Simulation summary

[DFT (LDA)] HfZrN2 (P6_3/mmc, No. 194): E_form = -2.23 eV per atom
[r2SCAN+rVV10] vacancy-ordered double perovskite cesium zirconium bromide (Fm-3m, No. 225): E_form = -2.14 eV per atom; vs experiment: formation enthalpy -1665 kJ/mol, or -1.917 eV/atom (298 K)
[DFT-r2SCAN] MnCo3 (Pm-3m, No. 221): E_form = 0.00 eV per atom
[DFT-HSE06] Ag2Zr2Zn (I4/mmm, No. 139) (remark: doubtful: it includes the strain energy of another functional's geometry): E_form = -0.08 eV per atom
[r2SCAN+rVV10] WReSSe3 (Pmn2_1, No. 31): E_form = -0.47 eV per atom
[DFT-r2SCAN] BaSbAuTe3 (P21/m): E_form = -0.73 eV per atom
[DFT-r2SCAN] AgCuCdGeSeS3 (P1, No. 1): E_form = -0.47 eV per atom
[DFT-PBEsol] Rb2InBi (Cmcm, No. 63): E_form = -0.19 eV per atom
[MS2] HfGeSi2O8 (Immm, No. 71): E_form = -2.65 eV per atom
[DFT-PBEsol] magnesium metagermanate (P2_1/m, No. 11) (remark: doubtful: it includes the strain energy of another functional's geometry): E_form = -2.03 eV per atom; vs experiment: MgGeO3 (phase not stated): formation enthalpy -1208.3 kJ/mol (298 K)
[DFT-HSE06] BeAg2SnTe4 (I-4, No. 82): E_form = -0.30 eV per atom
[MACE-MPA-0 (machine-learned potential)] Bi2In2SO5 (P1, No. 1): E_form = -1.30 eV per atom